Mg<sub>3</sub>Pd<sub>2</sub>AuH<sub>3</sub> (P2/m, no. 10)
functional: r2SCAN
E<sub>f</sub>: -0.41 eV/atom

ZrSi (Fm-3m)
functional: r2SCAN+rVV10
E<sub>f</sub>: -0.76 eV/atom
experiment: ZrSi (phase not stated): formation enthalpy -147.8 kJ/mol

calcium tetraborate (R-3, no. 148)
functional: r2SCAN+rVV10
E<sub>f</sub>: -2.78 eV/atom
experiment: CaB4O7 (amorphous): formation enthalpy -790.48 kcal/mol

LiSbTeO<sub>6</sub> (R3, no. 146)
functional: r2SCAN
E<sub>f</sub>: -1.43 eV/atom

MgCuAl3Sb4 (P-43m)
functional: r2SCAN+rVV10
E<sub>f</sub>: -0.14 eV/atom

1T-Nb<sub>2</sub>CS<sub>2</sub>
functional: r2SCAN+D3
E<sub>f</sub>: -1.04 eV/atom

Ni<sub>2</sub>CrO<sub>3</sub> (Immm, no. 71)
functional: r2SCAN+U
E<sub>f</sub>: -1.35 eV/atom

boron subarsenide (R-3m, no. 166)
functional: r2SCAN
E<sub>f</sub>: -0.21 eV/atom

KCd<sub>2</sub>As<sub>2</sub> (I4/mmm, no. 139)
functional: r2SCAN
E<sub>f</sub>: -0.35 eV/atom

TlBr (Cmcm)
functional: r2SCAN+rVV10
E<sub>f</sub>: -0.94 eV/atom
experiment: TlBr (Pm-3m): formation enthalpy -41.4 kcal/mol (single crystal, 298 K)

SrMgCdP2 (P3m1)
functional: r2SCAN+rVV10
E<sub>f</sub>: -0.96 eV/atom

Sr<sub>3</sub>Si<sub>2</sub>As<sub>4</sub> (C2/c, no. 15)
functional: r2SCAN+rVV10
E<sub>f</sub>: -1.01 eV/atom

Th3Ti2N6 (I4/mmm)
functional: r2SCAN
E<sub>f</sub>: -1.82 eV/atom

Hf2TiCS2 (R3m)
functional: r2SCAN
E<sub>f</sub>: -1.49 eV/atom

Sr<sub>2</sub>TiO<sub>3</sub>(TeO<sub>3</sub>) (R3, no. 146)
functional: r2SCAN
E<sub>f</sub>: -2.64 eV/atom

gold(I) iodide (P4/nmm, no. 129)
functional: HSE06+D3
E<sub>f</sub>: 0.12 eV/atom
experiment: AuI (P42/ncm): formation enthalpy 0.2 kcal/mol (298 K)

CsYO<sub>2</sub> (P6<sub>3</sub>mc, no. 186)
functional: r2SCAN
E<sub>f</sub>: -2.86 eV/atom

KTaOCl<sub>3</sub> (P2/m, no. 10)
functional: r2SCAN
E<sub>f</sub>: -2.15 eV/atom

KSbCl6 (C2/c)
functional: r2SCAN+rVV10
E<sub>f</sub>: -1.34 eV/atom

TlInPo (P-3m1, no. 164)
functional: r2SCAN+rVV10
E<sub>f</sub>: -0.18 eV/atom

NaSnTeI (Pmm2)
functional: r2SCAN+rVV10
E<sub>f</sub>: -0.86 eV/atom

calcium tellurite (P2<sub>1</sub>/c, no. 14)
functional: r2SCAN+rVV10
E<sub>f</sub>: -2.16 eV/atom
experiment: CaTeO3 (phase not stated): formation enthalpy -1123 kJ/mol

KLaPdO<sub>3</sub> (C2/m, no. 12)
functional: r2SCAN+rVV10
E<sub>f</sub>: -2.22 eV/atom

Mg<sub>3</sub>V<sub>6</sub>C<sub>2</sub>N<sub>6</sub> (P-31m, no. 162)
functional: r2SCAN
E<sub>f</sub>: -1.02 eV/atom